* thermal ALD of Rh on Rh(111) from Rh(C2H4)2Cp, then O2, doses: 10 Pa for 2 s then 100 Pa for 10 s, with 5 s purges: a mean-field microkinetic model on r2SCAN+rVV10//rev-vdW-DF2 (worse than guessing on published processes) (remark: this model missed its lab check; the model has no sink for the precursor's carbon, so any that stays limits growth; no sign that the precursor is stable; the slab's lower magnetic state isn't used) maximum deposition temperature within the ALD window, scanned from 50 to 400 °C 400 °C
* Mo-on-Mo(110) thermal ALD with a Mo(C5H5)(allyl)(CO)2 dose ahead of each O3 dose, doses: 10 Pa for 2 s then 100 Pa for 10 s, with 5 s purges: a mean-field microkinetic model on optB88-vdW//rev-vdW-DF2 (worse than guessing on published processes) (remark: this model missed its lab check; the precursor already loosens a ligand as it lands; the model has no sink for the precursor's carbon, so any that stays limits growth; no sign that the precursor is stable; saturation is unsure, as dense layers rebuild the surface) maximum deposition temperature within the ALD window, scanned from 50 to 400 °C 400 °C
* thermal ALD of Ru on Ru(10-15) from Ru(C2H5)Cp(CO)2, then O3, doses: 10 Pa for 2 s then 100 Pa for 10 s, with 5 s purges: a mean-field microkinetic model on optB88-vdW//rev-vdW-DF2 (worse than guessing on published processes) (remark: this model missed its lab check; every site acts as a step edge in the model; the precursor already loosens a ligand as it lands; the model has no sink for the precursor's carbon, so any that stays limits growth; no sign that the precursor is stable; saturation is unsure, as dense layers rebuild the surface) maximum deposition temperature within the ALD window, scanned from 50 to 400 °C 400 °C
* Ir thermal ALD (CpIr(C2H4)2/purge/N2H4/purge) on Ir(211), doses: 10 Pa for 2 s then 100 Pa for 10 s, with 5 s purges: a mean-field microkinetic model on rev-vdW-DF2 (worse than guessing on published processes) (remark: this model missed its lab check; every site acts as a step edge in the model; the precursor already loosens a ligand as it lands; the model has no sink for the precursor's carbon, so any that stays limits growth; no sign that the precursor is stable; rests on which adsorbates are assumed to crowd each other; the precursor may go on decomposing, so the real window may end far lower; the film may be impure) maximum deposition temperature within the ALD window, scanned from 50 to 400 °C 400 °C